Computed values

| compound | system | functional | remark | total cross section for ionization by electron impact at 8 eV [Å²] | total cross section for ionization by electron impact at 10 eV [Å²] | total cross section for ionization by electron impact at 12 eV [Å²] | total cross section for ionization by electron impact at 15 eV [Å²] | total cross section for ionization by electron impact at 20 eV [Å²] | total cross section for ionization by electron impact at 30 eV [Å²] |
|---|---|---|---|---|---|---|---|---|---|
| gaseous RuCpH(CO) | name: carbonyl(cyclopentadienyl)hydridoruthenium | binary-encounter-Bethe (BEB) theory on Hartree-Fock orbitals with an ωB97M-V threshold | not checked against measurements; Hartree-Fock's electronic state may differ from DFT's | 0.0696 | 0.550 | 1.46 | 3.27 | 6.86 | 12.6 |
| gaseous Ir(hfac) | name: (hexafluoroacetylacetonato)iridium | binary-encounter-Bethe (BEB) theory on Hartree-Fock orbitals with an ωB97M-V threshold | not checked against measurements; Hartree-Fock's electronic state may differ from DFT's | 0.0223 | 0.479 | 1.37 | 2.85 | 5.49 | 11.4 |
| gaseous Ge(NH2) | name: amidogermanium | binary-encounter-Bethe (BEB) theory on Hartree-Fock orbitals with an ωB97M-V threshold | not checked against measurements | 0.353 | 0.903 | 1.51 | 2.61 | 4.00 | 5.73 |
| gaseous Ru(PhEt) | name: (ethylbenzene)ruthenium | binary-encounter-Bethe (BEB) theory on Hartree-Fock orbitals with an ωB97M-V threshold | not checked against measurements; Hartree-Fock's electronic state may differ from DFT's | 0.637 | 1.79 | 3.28 | 5.95 | 11.0 | 18.3 |
| gaseous Ag(CNMe) | name: (methyl isocyanide)silver | binary-encounter-Bethe (BEB) theory on Hartree-Fock orbitals with an ωB97M-V threshold | not checked against measurements; Hartree-Fock's electronic state may differ from DFT's | 1.31 | 2.08 | 2.60 | 3.58 | 5.60 | 8.60 |
| gaseous SiH2(SMe) | name: dihydrido(methanethiolato)silicon | binary-encounter-Bethe (BEB) theory on Hartree-Fock orbitals with an ωB97M-V threshold | not checked against measurements | 0.0468 | 0.422 | 1.05 | 2.47 | 5.00 | 8.38 |
| gaseous Nb(SH) | name: (sulfanyl)niobium | binary-encounter-Bethe (BEB) theory on Hartree-Fock orbitals with an ωB97M-V threshold | not checked against measurements; Hartree-Fock's electronic state may differ from DFT's | 0.251 | 0.953 | 2.30 | 4.23 | 6.69 | 9.23 |
| gaseous Al(SiH3)2 | name: bis(silyl)aluminium | binary-encounter-Bethe (BEB) theory on Hartree-Fock orbitals with an ωB97M-V threshold | not checked against measurements | 0.264 | 0.927 | 1.84 | 3.90 | 7.28 | 11.3 |
| gaseous C5Me5 | name: pentamethylcyclopentadienyl radical | binary-encounter-Bethe (BEB) theory on Hartree-Fock orbitals with an ωB97M-V threshold | not checked against measurements | 0.166 | 0.861 | 1.58 | 3.25 | 8.32 | 16.0 |
| gaseous Ni(PMe3) | name: (trimethylphosphine)nickel | binary-encounter-Bethe (BEB) theory on Hartree-Fock orbitals with an ωB97M-V threshold | not checked against measurements; its ionization threshold is unsure; Hartree-Fock's electronic state may differ from DFT's; a ground state's spin is unsure | 0.843 | 1.39 | 1.83 | 2.86 | 5.57 | 9.96 |
| gaseous Hf(OH)2 | name: dihydroxohafnium | binary-encounter-Bethe (BEB) theory on Hartree-Fock orbitals with an ωB97M-V threshold | not checked against measurements; Hartree-Fock's electronic state may differ from DFT's | 0.424 | 1.32 | 2.05 | 3.02 | 4.69 | 6.80 |
| gaseous CoCp(C2H4)2 | name: (cyclopentadienyl)bis(ethylene)cobalt | binary-encounter-Bethe (BEB) theory on Hartree-Fock orbitals with an ωB97M-V threshold | not checked against measurements; Hartree-Fock's electronic state may differ from DFT's | 0.253 | 0.813 | 1.84 | 3.82 | 8.29 | 15.5 |